[scalar-relativistic r2SCAN] single gas-phase pair of neutral Al and K atoms, lowest electronic state found: ε_HOMO(R = 0.125 Å) = -3.83 eV, ε_HOMO(R = 0.15 Å) = -3.22 eV, ε_HOMO(R = 0.2 Å) = -1.99 eV, ε_HOMO(R = 0.25 Å) = -5.42 eV, ε_HOMO(R = 0.3 Å) = -6.84 eV, ε_HOMO(R = 0.35 Å) = -7.07 eV
[r2SCAN+rVV10 on rev-vdW-DF2 geometries] bare Cu2O(111), ordered monolayer of the phosphonic acid C2H7O3P (R-PO(OH)2 → RPO3H* + H*, R = ethyl, H* on a surface anion) (remark: this kind of calculation missed its lab check; a non-stoichiometric surface may be more stable; at one density or more, not every molecule is bonded to the surface; at one density or more, protons moved, so the layer isn't quite the equation's product; at one density or more, includes a rearrangement of the surface): molecular surface concentration (3.23 or 4.84, whichever has the lower energy per molecule) = 3.23 molecules/nm²
[r2SCAN+rVV10] H12Si108 model of a-Si:H with 10% H, one triplet O2 molecule, at one cell's lowest site, centred 2.39 Å from the nearest atom of the undisturbed glass, closest contact O to H 2.43 Å, at rest (remark: a learned potential made the glass; the search can miss sites where the gas takes an electron or reacts; for the intact gas, which may also react with the glass): ω_harm of the guest (highest mode, fixed host) = 1450 cm⁻¹, rigid-host harmonic frequency ω of guest mode 2 (in descending order of frequency) = 130 cm⁻¹, ω_harm of the guest (3rd highest mode, fixed host) = 120 cm⁻¹, 4th highest harmonic frequency of the guest (host atoms fixed) = 90 cm⁻¹, 5th highest harmonic frequency of the guest (host atoms fixed) = 70 cm⁻¹, 6th highest harmonic frequency of the guest (host atoms fixed) = 50 cm⁻¹
[r2SCAN+rVV10//rev-vdW-DF2] reaction RuCp(CO)* → Ru(CO)* + (Cp)* on Ru(0001) (remark: this method puts whole depositions too far uphill): reaction energy with each species adsorbed separately = 0.13 eV
[binary-encounter-Bethe (BEB) theory on Hartree-Fock orbitals with an ωB97M-V threshold] gaseous InEt2, name: diethylindium (remark: not checked against measurements): ⟨σ_ion v⟩ for Maxwellian electrons at kT_e = 2 eV = 1.1e-15 m³/s, ⟨σ_ion v⟩ for Maxwellian electrons at kT_e = 3 eV = 5.6e-15 m³/s, ⟨σ_ion v⟩ for Maxwellian electrons at kT_e = 5 eV = 2.7e-14 m³/s, ⟨σ_ion v⟩ for Maxwellian electrons at kT_e = 10 eV = 1.2e-13 m³/s
[r2SCAN+rVV10] aminated (001) surface of monoclinic HfO2 with 3.8 bridging NH2 and 3.8 bridging OH groups per nm², O atom (in ClMoO2; bonded to Mo) of the adsorbed product of the step N-H* + MoO2Cl2 → N-MoO2Cl* + HCl, coverage 0.95 per nm² (remark: the surface is metastable, as it has a lower form; the product may have lower forms): length of the O–Mo bond = 1.68 Å, height above the topmost non-hydrogen atom of the adsorbate-free surface = 2.3 Å
[r²SCAN] amorphous Ga2O3, O atom (bonded to 3 Ga; 2.88 Å from the defect) at an O vacancy holding one H (charge +1; as H on metal; the missing O was bonded to 3 Ga; nearest metals Ga at 1.8 Å, Ga at 1.8 Å, Ga at 2.6 Å, Ga at 3.1 Å and Ga at 3.4 Å) (remark: not checked against measurements; a learned potential made the glass; without the cell's charged background, about 0.2 eV higher per unit of positive charge; with the core hole its sign may differ): initial-state O 1s core-level shift (CLS) from the mean O binding energy in the defect-free film = 0.42 eV, initial-state ΔBE(O 1s) vs. the same atom without the defect = 0.21 eV
[GGA-PBEsol] Ge(100)-2×1 saturated with one OH and one H per dimer (OH groups aligned on one side of the row), band of the Ge-H stretch of GeH bonded to three Ge (one mode per cell) at the reacting site before the step O-H* + Hf(NMe2)4 → O-Hf(NMe2)3* + HNMe2, 1.3 nm² cell (remark: not checked against measurements): infrared intensity I⊥ (per cell, field perpendicular to the surface plane) = 17 km/mol
[r2SCAN+rVV10] H2O2 adsorbed on silanol-terminated α-quartz SiO2(0001), 9.7 geminal Si–OH nm⁻², coverage 0.70 per nm², intact: surface preparation energy (distortion to the adsorption geometry) = 0.27 eV, adsorbate strain energy (distortion/interaction analysis) = 0.01 eV, interaction energy between the deformed adsorbate and the deformed surface = -0.91 eV, ΔEc,nl on adsorption (nonlocal dispersion term) = -0.13 eV, ΔZPVE upon adsorption = 0.06 eV, highest harmonic wavenumber of the adsorbate = 3750 cm⁻¹
[ωB97M-V//ωB97X-D3(BJ)] pre-reaction complex for the gas-phase abstraction reaction TiI4 + CH3 → TiI3 + CH3I, doublet (remark: not checked against measurements): ΔH_298 with respect to the isolated reactants = -0.7 kJ/mol
[r2SCAN+rVV10 with HSE06 band edges] trigonal tellurium, interstitial Al (Al_i), in the growth that favours it most, with chemical potentials relative to the elements of -1.34 eV for Al (remark: an unsure finite-size correction; a lower state may be missing; the defect may not keep this charge in a larger cell; not checked against measurements): formation energy at the VBM for charge state -2 = 3.65 eV
[r2SCAN+rVV10] borosilicate glass (BSG) with 4 B atoms per 15 Si atoms (Si30B8O72 cell), reaction Si-O + HF → Si-F + H-O of one molecule with one Si-O bond, at one 1.63 Å bond picked as typical, with the attacked Si bonded to 4 O, and the leaving O to 2 Si at an angle of 126° to the bond, before the molecule comes (remark: the glass is a bond-switching model): Bader charge on the attacked Si atom = 3.26 e, Bader charge q(O) of the leaving atom = -1.63 e
[collision-limit rate theory on ωB97M-V//ωB97X-D3(BJ)] vapor-phase conversion of CuI and Si2H6 into CuH and SiH3SiH2I by exchange of ligands (remark: not checked against measurements; no saddle was found, and the real rate may be far lower): log10 of an upper limit on the reaction probability per collision at 100 °C in the high-pressure limit = -11.5, log10 of an upper limit on the reaction probability per collision at 200 °C in the high-pressure limit = -9.0, log10 of an upper limit on the reaction probability per collision at 300 °C in the high-pressure limit = -7.4, log10 of an upper limit on the reaction probability per collision at 400 °C in the high-pressure limit = -6.3
[transition-state theory on ωB97M(2)//PBE0-D3(BJ) with Lindemann falloff] gas-phase reaction Si(CH3)3(N(C(CH3)(NCH3))(CH3)) → HMe-amd + Si(CH2)(CH3)2, HMe-amd: N,N'-dimethylacetamidine (remark: the same calculation in ωB97M-V missed its lab check on main-group rates): log10 of the rate coefficient in s⁻¹ at 300 °C with N2 as bath gas at 100 Pa = -11.8
[HSE06 on r2SCAN geometries] a-In–Ga–Zn–O with cation ratio In:Ga:Zn = 4:2:3, O atom (bonded to 4 Zn; 2.54 Å from the defect) at interstitial H (charge -1; as H on metal; nearest metals In at 1.8 Å, Zn at 2.3 Å, In at 2.8 Å, Zn at 3.0 Å and Zn at 3.1 Å) (remark: such values missed their lab check; a learned potential made the glass; usually not the lowest form at this charge): ¹⁷O QCC (C_Q) = -2.75 MHz
[rev-vdW-DF2//r2SCAN+rVV10] bare TiN(100) surface, reaction MoO2Cl2 → MoO2Cl* + Cl* at a full inhibitor layer of CF3COOH (bound by CF3COOH → C2O2F3* + ½ H2; 5.6 per nm²), 1.78 nm² cell (remark: not checked against measurements): energy of the adsorbed products relative to the separated reactants = 2.86 eV
[HSE06 on r2SCAN+rVV10 geometries] HfO2 in the antipolar Pbca structure, dual-substituted on the cation sublattice with 3.12% Al and 3.12% Ta, stress-free, one quasi-random Hf30AlTaO64 cell (remark: not checked against measurements): theoretical electronic band gap (counting any defect levels) = 5.33 eV
[r2SCAN+rVV10] CaF2(111), ligand transfer F* + BCl3 → Cl* + BFCl2, which hands Cl to a top Ca atom (originally bonded to 7 F), 1.52 nm² cell (remark: the saddle may be that of another motion): ΔE_ZPE for the barrier measured from the adsorbed state = 0.00 eV, ZPE correction to the transition-state energy (vs. separated reactants) = 0.04 eV
[r2SCAN+rVV10//rev-vdW-DF2] CHCHCH dissociation into C2H2 and CH on the Si-terminated (011) surface of PtSi (lattice axes b < a < c) (remark: not checked against measurements; the surface itself rearranges): reaction energy with each species adsorbed separately = 1.31 eV
[r2SCAN+rVV10] Ag2/Ag(111), lowest form found, unreacted with the surface (remark: this method missed its lab check): per-atom dissociation energy of the supported cluster into isolated adatoms = 0.07 eV, reaction energy for cluster(N) → cluster(N−1) + isolated adatom, all adsorbed = 0.14 eV, energy per metal atom referenced to the bulk phase of the metal = 0.70 eV, binding energy per atom relative to free atoms (positive = bound) = 2.47 eV
[r²SCAN] Ru on Ti's site in amorphous Ti35Al15N50, mean over sites (remark: not checked against measurements; a learned potential made the glass; some hops don't start from their lowest state; only 2 sites gave a value; sites were chosen for an easy hop of the host's atom): binding energy to a neighboring Ti vacancy (positive = attractive) = -0.01 eV, excess activation energy of vacancy-mediated hopping over Ti's own (hop barrier difference less vacancy binding) = 0.19 eV
[optB88-vdW//rev-vdW-DF2] the reaction Ir(CH2CHCH)(CO)3* → Ir(CO)3* + CH2CHCH* on Ir(111) (remark: the same calculation in rev-vdW-DF2 missed its lab check): transition-state energy relative to the adsorbed reactant = 0.04 eV
[r2SCAN-D4//ωB97X-D3(BJ)] gas-phase SiCl2(NH2)2 fragmenting into SiCl(NH2)2 and atomic chlorine (remark: not checked against measurements): bond dissociation energy at 0 K = 4.81 eV
[r2SCAN + T-matrix and Boltzmann transport] bixbyite indium(III) oxide (Ia-3), substitutional Mg impurity at the In site (Mg_In), C2-symmetric In site, charge +1, no free-carrier scattering, 1e20 defects/cm³ (remark: this method missed its lab check on dopants that give free carriers; the defect's scattering is probably a little low): κ_lat at room temperature with boundary scattering (L = 20 nm) = 3.35 W/(m·K), κ_lat at room temperature with boundary scattering (L = 100 nm) = 5.42 W/(m·K), κ_lat at room temperature with boundary scattering (L = 1000 nm) = 9.08 W/(m·K)
[HSE06-D3(BJ) on r2SCAN+rVV10 geometries] one N atom on free-standing graphene with a six-atom hole (one ring) whose 6 rim atoms are replaced by N, where it lands: total spin magnetic moment = 1 μB
[r2SCAN+rVV10] clean Cu(111) surface, reaction [C3H7Cl2Si]* + HfCp(NMe2)3 → NMe2* + [C3H7Cl2Si]Hf(C5H5)(NMe2)2* (HfCp(NMe2)3 = (cyclopentadienyl)tris(dimethylamido)hafnium) at a full inhibitor layer of trichloro(propyl)silane (bound by Si(nPr)Cl3 → SiC3H7Cl2* + Cl*; 2.0 per nm²), 1.48 nm² cell (remark: not checked against measurements; an unconfirmed saddle): apparent activation energy relative to the separated reactants = 0.80 eV, activation energy Ea referenced to the adsorbed state = 1.65 eV
[LAK on r2SCAN geometries] a-In–Ga–Zn–O with cation ratio In:Ga:Zn = 5:1:6, O atom (bonded to 2 In and 2 Zn at 2.04 to 2.29 Å), defect-free, quenched sample 3 (remark: such values missed their lab check; a learned potential made the glass): ¹⁷O QCC (C_Q) = 3.60 MHz
[LAK on r2SCAN geometries] amorphous In-Ga-Zn oxide (In:Ga:Zn = 5:1:3), O atom (bonded to 1 Ga and 2 Zn at 1.82 to 1.95 Å), defect-free, quenched sample 1 (remark: such values missed their lab check; a learned potential made the glass): ¹⁷O QCC (C_Q) = 4.20 MHz
[PBE0-D3(BJ)] gaseous In(iPr-amd), iPr-amd: N,N'-diisopropylacetamidinato: electric dipole moment = 2.11 D, E_HOMO = -5.58 eV, theoretical frontier orbital energy gap = 4.43 eV, vibrational zero-point energy = 637.8 kJ/mol, absolute entropy at 298 K (standard state) = 511 J/(mol K), harmonic wavenumber of the strongest infrared band = 1564 cm⁻¹
[transition-state theory on optB88-vdW//r2SCAN+rVV10] bare Mo(110), MoCl5 adsorbed on a full inhibitor layer of pivalic acid (bound by tBuCOOH → C5H9O* + O* + ½ H2; 2.6 per nm²), 1.54 nm² cell (remark: not checked against measurements; it binds more strongly between the inhibitors; the adsorbed precursor is ionized, so this holds only at about one per cell; with estimated vibrations): Arrhenius parameter Ea of molecular desorption at 400 °C = 0.85 eV, log10 of the rate coefficient for molecular desorption in s⁻¹ at 250 °C = 8.6, log10 of the rate coefficient for molecular desorption in s⁻¹ at 400 °C = 10.5, log10 of the rate coefficient for molecular desorption in s⁻¹ at 550 °C = 11.6
[CCSD(T)//ωB97X-D3(BJ)] HfF(NH3)(g) dissociating to HfF(g) and NH3(g) (remark: not checked against measurements): bond dissociation energy at 0 K = 0.86 eV
[r²SCAN] gallium phosphide (F-43m), (111) CTB, a rotation twin, under 3% tensile strain along the plane's normal, counting the work against that constant stress, repeated every 36 Å (remark: not checked against measurements): theoretical bandgap narrowing = 0.015 eV, VBM shift relative to the perfect crystal = 0.010 eV, CBM shift relative to the perfect crystal = -0.005 eV